{"compound": "Zn2Ni12CuAg intermetallic", "space_group": "Cmmm", "system": "-2.25% biaxial strain in the (001) plane", "method": "PBEsol", "magnetic moment per atom [μB/atom]": 0.29}
{"compound": "molybdenum ruthenium iridium oxide MoRuIrO6", "space_group": "P3m1", "method": "r2SCAN", "magnetic moment per atom [μB/atom]": 0.22}